DFT results

Sr₈Se₅S₂ (space group #139); r²SCANh; E_f: -2.24 eV/atom
CeVO₄ (space group #12); r²SCAN (remark: the magnetic order is undecided); largest atomic magnetic moment: 0.62 Bohr magnetons; magnetisation μ_0M: 0.13 T; energy by which FM order is favored over the best competing order: 0.0 meV per magnetic atom
PdB₃ (space group #2); r²SCAN; volume: 9.2 Å^3/atom
Mo3O5 (space group P-3); r²SCAN+U; largest atomic magnetic moment: 1.68 Bohr magnetons; magnetisation μ_0M: 0.00 T
BaIr2O5 (space group P-1); r²SCAN; E_f: -1.44 eV/atom
Pd8Pb (space group I4/mmm); r²SCAN; bulk elastic modulus: 168 GPa
Sr₃Tm₂Si₅ (space group #63); r²SCAN; volume: 24.5 Å^3/atom
WP2Se7 (space group C2); r²SCAN+rVV10; volume: 27.4 Å^3/atom
MgZn₄Te₅ (space group #160), light: 520, lifetime: 1, gap: HSE06, bands: semilocal; HSE06, with r²SCAN's spin-orbit correction; calculated absorber band gap in the cell: 2.18 eV
Fe₆SiB(210) surface (space group #11); r²SCAN; electron work function: 4.34 eV
RuIr2O7 (space group Immm); r²SCAN+rVV10 (remark: the magnetic order is undecided); magnetic moment: 0.00 μ_B/atom
ZrTi₃CrMn₃Fe₄(112) surface (space group #8); r²SCAN; surface energy: 2.34 J/m^2
Ti2MnSb3 (space group P63/mmc); r²SCAN; volume: 21.9 Å^3/atom
AlB2O4(OH) (space group P21/c); r²SCAN; magnetic moment: 0.00 μ_B/atom
K2CrSe3 (space group C2/c); HSE; calculated band gap: 0.46 eV
Ca₃ScAlSb₄ (space group #4); r²SCAN; volume: 30.0 Å^3/atom
Rh(CO2)(CO3) (space group R32); r²SCAN+rVV10; ρ_calc: 3.13 g/cm³; energy above the convex hull of competing phases: 67 meV per atom; cohesive energy per atom: 5.60 eV/atom
Ni₂Sb₂Se₅ (space group #11); r²SCAN+rVV10; E_f: -0.27 eV/atom
MgPo (space group F-43m); r²SCAN; bulk elastic modulus: 32 GPa
PbScO(BO₃) (space group #62); r²SCAN+U+rVV10; shear modulus: 37.9 GPa; Young's modulus: 98 GPa
Ba₂MoSnAs₄ (space group #2); r²SCAN; largest atomic magnetic moment: 0.88 Bohr magnetons; magnetisation μ_0M: 0.00 T; magnitude of the spin polarization at the Fermi level: 0.00 %; energy by which FM order is favored over the best competing order: -11 meV per magnetic atom
ScAlSiO₅ (space group #14); r²SCAN; E_f: -3.34 eV/atom
La2Th3 (space group R-3m), (10-14) surface; r²SCAN+rVV10; electron work function: 3.32 eV
RbAu(321) surface (space group #221); r²SCAN; ionization potential: 2.94 eV